Calculated properties

tetragonal Y10Pt5Bi (P4/nbm, no. 125) by BEEF-vdW (remark: the magnetic order is undecided) → magnetic moment per atom 0.05 Bohr magnetons per atom
tetragonal cobaltous chloride (P4_2/nmc, no. 137) by r2SCAN+U+rVV10 → max. atomic moment 2.57 μB, Js 0.00 T, energy of the lowest non-ferromagnetic order relative to the ferromagnetic state -27.2 meV per magnetic atom; vs measured: CoCl2 (rhombohedral, R-3m): ordered moment = 3.1 μB (for Co, neutron diffraction)
tetragonal MnPd4I (I4/mmm, no. 139) by r²SCAN → incompressibility 43 GPa
orthorhombic HfTi2N3 (Cmcm, no. 63) by r²SCAN → incompressibility 278 GPa
cubic Lu4CoIr3 (Im-3m, no. 229) by r²SCAN → G-modulus 66 GPa, tensile modulus 171 GPa
rhombohedral Ca3MoO6 (R-3, no. 148) by r²SCAN → self-trapped electron level depth 1.45 eV, stabilization energy due to electron self-trapping 0.60 eV, small electron polaron binding energy on a metal or metalloid site 0.60 eV
CuInO3 (Cmcm), no spin by r²SCAN → formation energy -1.19 eV atom⁻¹
monoclinic BiSc3S6(2 0 -1) slab (P2_1/m, no. 11) by r²SCAN → IP 5.41 eV
monoclinic AsSeS (C2, no. 5) by r2SCAN+D4 → incompressibility 15 GPa
tetragonal Ba27O26(O2) (I4/mmm, no. 139) by HSE06 → theoretical minimum direct energy gap 3.42 eV
monoclinic NaCa5Nb6O19 (C2, no. 5) by r²SCAN → formation energy -3.06 eV atom⁻¹
layered monoclinic germanium(IV) selenide by r2SCAN+D4 → incompressibility 13 GPa
cubic LaNiSi (P2_13, no. 198) by r²SCAN → mean E_vac for a set of vacancies 1.63 eV
tetragonal Fe4Co (I4/mmm, no. 139) by r²SCAN → average volume per atom 11.5 Å^3/atom
trigonal K2Sc6Se6S3 (P-31m, no. 162) by r²SCAN → magnetic moment per atom 0.00 Bohr magnetons per atom
tetragonal ZnBeSe2 (P-4m2, no. 115) by the study of doping limits (r2SCAN+rVV10, against HSE06's band edges) → p-type doping limit relative to the valence band maximum -0.58 eV, upper limit of the Fermi level under n-type doping, measured down from the CBM 1.04 eV
trigonal Zr2CS2 (P-3m1, no. 164) by r²SCAN → average volume per atom 19.2 Å^3/atom
orthorhombic MnFe2Si3 (Cmmm, no. 65) by r²SCAN → average volume per atom 10.3 Å^3/atom
orthorhombic CdSnAsP (I2_12_12_1, no. 24) by r2SCAN+rVV10 → incompressibility 62 GPa
hexagonal CoNi5Ge3 (P6_3/mcm, no. 193) by r²SCAN → max. atomic moment 1.52 μB, Js 0.15 T, spin polarization ratio at the Fermi energy (absolute value) 17 %, energy of the lowest non-ferromagnetic order relative to the ferromagnetic state 9 meV per magnetic atom
monoclinic LiNi7Mo8O32 (P2, no. 3) by r²SCAN → average volume per atom 12.1 Å^3/atom
CuHgTeBr (Pmma) by r²SCAN → incompressibility 28 GPa
rhombohedral RbK2Tl2In2I7 (R-3m, no. 166), H interstitial (H_i) by the study of a defect (r2SCAN, against HSE06's band edges) → defect formation energy of interstitial hydrogen in the +1 charge state for EF at the top of the valence band 0.44 eV, defect formation enthalpy at mid-gap EF under the growth conditions most favourable to the defect 1.90 eV
Ba2Pt2O5 (P21/m), (011) surface, on: cation by r2SCAN+U → E_ads(CO) on a metal or metalloid ion -2.09 eV, E_ads(H2O) on a metal or metalloid ion -1.01 eV, adsorption energy difference (CO minus H2O) at a metal or metalloid cation site -1.08 eV